{"formula": "C10H16CaCuO10", "sg": "P-1", "xc": "r²SCAN+rVV10", "computed electronic band gap of a single layer [eV]": 1.85, "computed smallest vertical gap between same-spin bands of the free-standing layer [eV]": 2.52}
{"formula": "NbIrSe4", "sg": "Pmn21", "xc": "DFT-HSE06", "computed electronic band gap of a single layer [eV]": 0.61}